Simulation summary

## high-temperature tetragonal niobyl phosphate, neutral v_Nb defect, 28-atom supercell
PBE results
maximum host-atom displacement Δr_max: 0.548 Å

## ordered AlAs0.75P0.25 (No. 215), neutral As_i defect, 64-atom supercell
PBEsol results
maximum host-atom displacement Δr_max: 0.826 Å

## cubic zirconium(III) nitride, neutral H_i defect, 32-atom supercell
PBEsol results
maximum host-atom displacement Δr_max: 0.126 Å

## PbSi5C6 (P3m1), neutral Cu interstitial, 36-atom cell
PBEsol results
maximum host-atom displacement Δr_max: 0.239 Å

## matlockite PbFCl, neutral H_i defect, 24-atom supercell
PBE results
maximum host-atom displacement Δr_max: 0.490 Å

## Cu2CdSnO4 (P312), neutral O vacancy (3-fold site), 24-atom cell
PBEsol results
maximum host-atom displacement Δr_max: 0.538 Å

## rutile germanium(IV) oxide (No. 136), neutral O_i defect, -2% biaxial strain in the (001) plane, 24-atom supercell
PBE results
maximum host-atom displacement Δr_max: 0.605 Å

## ZrTe2 (P-3m1), neutral Li interstitial, 27-atom cell
PBE+D3(BJ) results
maximum host-atom displacement Δr_max: 0.052 Å